{"formula": "SnSSe", "case": "2D slab", "xc": "DFT-HSE06", "EA [eV]": 5.0}
{"formula": "TaNb2P3", "sg": "Fdd2", "case": "+1.5% shear strain between [010] and [001]", "xc": "MACE-MPA-0 (machine-learned potential)", "E(ε) − E(0) [meV per atom]": 1.214, "shear stress component [GPa]": 1.672}
{"formula": "ordered AlW0.5Mo0.5", "sg": "C2/m, No. 12", "case": "ε_biax = +2% in the (001) plane, all other strains zero", "xc": "PET-MAD-S 1.6 (machine-learned potential)", "E(ε) − E(0) [meV per atom]": 16.87, "direction-averaged in-plane stress σip (positive for tension) [GPa]": 8.506}
{"formula": "WO3", "sg": "Pm-3m, No. 221", "case": "uniaxial strain ε = -3% along [110]", "xc": "MACE-MPA-0 (machine-learned potential)", "wavenumber of the lowest-lying optical phonon at the Brillouin zone centre (negative if imaginary) [cm-1]": -112.5}